{"compound": "Ag3Rh3Sb2", "space_group": "P4mm, tetragonal", "system": "using the Co3Ag3Sb2 cell parameters", "method": "DFT-PBEsol", "mean nearest-neighbour distance [Å]": 2.721, "average first-shell bond length around the Rh site [Å]": 2.752}
{"compound": "SnCs4PBr3", "space_group": "P-6m2, hexagonal", "system": "using the Cs4SnPI3 cell parameters", "method": "DFT-PBE", "mean nearest-neighbour distance [Å]": 3.513, "average Br-site bond length (6 nearest neighbors) [Å]": 3.950}
{"compound": "rhombohedral GaLaO3", "space_group": "R-3c, rhombohedral", "system": "(0001)-plane biaxial strain: +1.5%, cell clamped out of plane", "method": "DFT-PBEsol", "mean nearest-neighbour distance [Å]": 2.082, "shortest Ga nearest-neighbour distance [Å]": 2.000, "longest Ga–neighbour distance in the first coordination sphere [Å]": 2.000}
{"compound": "PdPtIr2Si4", "space_group": "Pm, monoclinic", "system": "using the Ir2PtCoSi4 cell parameters", "method": "DFT-PBEsol", "mean nearest-neighbour distance [Å]": 2.384, "average Pd-site bond length (10 nearest neighbors) [Å]": 2.620}
{"compound": "ordered Sc0.8Al0.2N", "space_group": "R-3m, rhombohedral", "system": "strained +3.6% in shear between [11-20] and [0001]", "method": "DFT-PBEsol", "mean nearest-neighbour distance [Å]": 2.153, "shortest N nearest-neighbour distance [Å]": 2.070, "longest N–neighbour distance in the first coordination sphere [Å]": 2.248}
{"compound": "WSSe", "space_group": "P-6m2, hexagonal", "system": "(0001)-plane biaxial strain: -3%, cell clamped out of plane", "method": "PBE+D3(BJ)", "mean nearest-neighbour distance [Å]": 2.455, "shortest S nearest-neighbour distance [Å]": 2.400, "longest S–neighbour distance in the first coordination sphere [Å]": 2.400}
{"compound": "InPdLi2", "space_group": "F-43m, cubic", "system": "uniaxially strained by +2% along [111], zero transverse strain", "method": "DFT-PBE", "mean nearest-neighbour distance [Å]": 2.778, "shortest Pd nearest-neighbour distance [Å]": 2.775, "longest Pd–neighbour distance in the first coordination sphere [Å]": 2.849}
{"compound": "ordered In0.75Sc0.25N", "space_group": "Pm, monoclinic", "system": "using the In3AlN4 cell parameters", "method": "DFT-PBEsol", "mean nearest-neighbour distance [Å]": 2.073, "average Sc-site bond length (4 nearest neighbors) [Å]": 2.047}
{"compound": "Al6NiCo2Ru3", "space_group": "Cmmm, orthorhombic", "system": "using the Ru3NiPt2Al6 cell parameters", "method": "DFT-r2SCAN", "mean nearest-neighbour distance [Å]": 2.577, "average Co-site bond length (14 nearest neighbors) [Å]": 2.758}
{"compound": "MnFeCo", "space_group": "P3m1", "system": "+2.4% uniaxial strain along [11-20], other dimensions held", "method": "DFT-PBEsol", "remark": "doubtful", "mean nearest-neighbour distance [Å]": 2.407, "shortest Fe nearest-neighbour distance [Å]": 2.397, "longest Fe–neighbour distance in the first coordination sphere [Å]": 2.478}
{"compound": "Ba2ScNbO6", "space_group": "P4/mmm", "system": "on the lattice of Sr2ScNbO6", "method": "DFT-r2SCAN", "mean nearest-neighbour distance [Å]": 2.142, "average Ba-site bond length (12 nearest neighbors) [Å]": 2.875}
{"compound": "Be12Ta", "space_group": "I4/mmm", "system": "+4.5% biaxial strain in the (100) plane, other dimensions held", "method": "DFT-PBEsol", "mean nearest-neighbour distance [Å]": 2.217, "shortest Ta nearest-neighbour distance [Å]": 2.556, "longest Ta–neighbour distance in the first coordination sphere [Å]": 2.861}
{"compound": "Ge5SSeTe3", "space_group": "Cm, monoclinic", "system": "uniaxially strained by +3% along [010], zero transverse strain", "method": "DFT-PBE", "mean nearest-neighbour distance [Å]": 2.689, "shortest Se nearest-neighbour distance [Å]": 2.636, "longest Se–neighbour distance in the first coordination sphere [Å]": 2.726}
{"compound": "HfMoN2", "space_group": "P-3m1", "system": "+3% biaxial strain in the (0001) plane, other dimensions held", "method": "DFT-PBE", "mean nearest-neighbour distance [Å]": 2.274, "shortest N nearest-neighbour distance [Å]": 2.267, "longest N–neighbour distance in the first coordination sphere [Å]": 2.295}
{"compound": "ordered Ta0.5Nb0.5B", "space_group": "Amm2, orthorhombic", "system": "strained +1.5% in shear between [001] and [100]", "method": "DFT-PBEsol", "mean nearest-neighbour distance [Å]": 2.124, "shortest Nb nearest-neighbour distance [Å]": 2.383, "longest Nb–neighbour distance in the first coordination sphere [Å]": 2.557}
{"compound": "CuZr3", "space_group": "Pm-3m, cubic", "system": "uniaxially strained by -1.5% along [111], zero transverse strain", "method": "DFT-r2SCAN", "mean nearest-neighbour distance [Å]": 3.012, "shortest Cu nearest-neighbour distance [Å]": 3.012, "longest Cu–neighbour distance in the first coordination sphere [Å]": 3.042}
{"compound": "Mn2AsCl", "space_group": "P4mm, tetragonal", "system": "(001)-plane biaxial strain: +2.4%, cell clamped out of plane", "method": "rev-vdW-DF2", "mean nearest-neighbour distance [Å]": 2.449, "shortest As nearest-neighbour distance [Å]": 2.466, "longest As–neighbour distance in the first coordination sphere [Å]": 2.466}
{"compound": "GeSi4C5", "space_group": "R3m", "system": "on the lattice of SnSi4C5", "method": "DFT-PBEsol", "mean nearest-neighbour distance [Å]": 1.938, "average Ge-site bond length (4 nearest neighbors) [Å]": 1.989}
{"compound": "PbCl2", "system": "2D slab, using the PbBr2 cell parameters", "method": "DFT-PBEsol", "mean nearest-neighbour distance [Å]": 2.905, "thickness between the outermost atoms [Å]": 2.874, "average Cl-site bond length (3 nearest neighbors) [Å]": 2.905}
{"compound": "rhombohedral TiBaO3", "system": "(10-10)-plane biaxial strain: +1.6%, cell clamped out of plane", "method": "DFT-PBE", "mean nearest-neighbour distance [Å]": 2.049, "shortest O nearest-neighbour distance [Å]": 1.860, "longest O–neighbour distance in the first coordination sphere [Å]": 1.866}
{"compound": "NbS2", "system": "2D slab, biaxial strain ε∥ = -3%", "method": "DFT-PBEsol", "mean nearest-neighbour distance [Å]": 2.446, "thickness between the outermost atoms [Å]": 3.174, "shortest Nb nearest-neighbour distance [Å]": 2.446, "longest Nb–neighbour distance in the first coordination sphere [Å]": 2.446}
{"compound": "Sn2Ge2P2IBr", "system": "sheet, -0.75% biaxial strain in its plane", "method": "DFT-PBEsol", "mean nearest-neighbour distance [Å]": 2.602, "thickness between the outermost atoms [Å]": 9.201, "shortest P nearest-neighbour distance [Å]": 2.386, "longest P–neighbour distance in the first coordination sphere [Å]": 2.701}
{"compound": "Heusler MnPt2Al", "space_group": "Fm-3m", "system": "on the lattice of MnAu2Al", "method": "DFT-PBEsol", "mean nearest-neighbour distance [Å]": 2.734, "average Pt-site bond length (8 nearest neighbors) [Å]": 2.734}
{"compound": "Si4GeC3", "space_group": "P-43m, cubic", "system": "(001)-plane biaxial strain: +3%, cell clamped out of plane", "method": "DFT-PBEsol", "mean nearest-neighbour distance [Å]": 2.033, "shortest Si nearest-neighbour distance [Å]": 2.000, "longest Si–neighbour distance in the first coordination sphere [Å]": 2.248}
{"compound": "Hf2ScNaO6", "space_group": "I-42m, tetragonal", "system": "using the NaScTi2O6 cell parameters", "method": "DFT-PBE", "mean nearest-neighbour distance [Å]": 2.037, "average Hf-site bond length (6 nearest neighbors) [Å]": 1.983}
{"compound": "Ti4Nb4Si5Ge3", "space_group": "Pm", "system": "+1.5% uniaxial strain along [100], other dimensions held", "method": "DFT-PBEsol", "mean nearest-neighbour distance [Å]": 2.589, "shortest Ge nearest-neighbour distance [Å]": 2.553, "longest Ge–neighbour distance in the first coordination sphere [Å]": 3.107}
{"compound": "PbRu3O8", "space_group": "C2/m", "system": "-3% uniaxial strain along [001], other dimensions held", "method": "DFT-PBEsol", "mean nearest-neighbour distance [Å]": 1.937, "shortest O nearest-neighbour distance [Å]": 1.888, "longest O–neighbour distance in the first coordination sphere [Å]": 2.328}
{"compound": "ordered FeSe0.5Te0.5", "space_group": "P-6m2, hexagonal", "system": "using the Cd2SeTe cell parameters", "method": "DFT-PBE", "mean nearest-neighbour distance [Å]": 2.700, "average Fe-site bond length (8 nearest neighbors) [Å]": 3.085}
{"compound": "1T-PtSe2", "space_group": "P-3m1", "system": "+3% biaxial strain in the (0001) plane, other dimensions held", "method": "PBE+D3(BJ)", "mean nearest-neighbour distance [Å]": 2.559, "shortest Pt nearest-neighbour distance [Å]": 2.559, "longest Pt–neighbour distance in the first coordination sphere [Å]": 2.559}
{"compound": "GaIn2ScN4", "space_group": "P3m1, trigonal", "system": "(0001)-plane biaxial strain: +2.4%, cell clamped out of plane", "method": "DFT-PBE", "mean nearest-neighbour distance [Å]": 2.104, "shortest N nearest-neighbour distance [Å]": 1.973, "longest N–neighbour distance in the first coordination sphere [Å]": 2.234}
{"compound": "sanmartinite (WZnO4)", "system": "uniaxially strained by +2% along [010], zero transverse strain", "method": "DFT-PBE", "mean nearest-neighbour distance [Å]": 1.895, "shortest Zn nearest-neighbour distance [Å]": 2.075, "longest Zn–neighbour distance in the first coordination sphere [Å]": 2.335}
{"compound": "1T-PtS2", "system": "using the PtSe2 cell parameters", "method": "rev-vdW-DF2", "mean nearest-neighbour distance [Å]": 2.460, "average S-site bond length (3 nearest neighbors) [Å]": 2.460}